First-principles data

Compound & Space group & Theory & B0 [GPa] \\
\hline
La2Mn3Ni4Ga3 & P6/mmm & DFT (r2SCAN) & 99 \\
ScNb3Fe8 & R3m & DFT (r2SCAN) & 156 \\
ordered Hf0.125Ti0.875 & P63/mmc & DFT (r2SCAN) & 98 \\
KFe5Ti5F36 & P2/m & r2SCAN+U & 25 \\
ordered Ga0.5Al0.5O & R-3m & DFT (r2SCAN) & 177 \\
Al2VO4 & Cmcm & r2SCAN+U & 213 \\
Cr2O(PO4) & C2/c & r2SCAN+U & 162 \\
HfZrMoAu & P4/nmm & DFT (r2SCAN) & 154 \\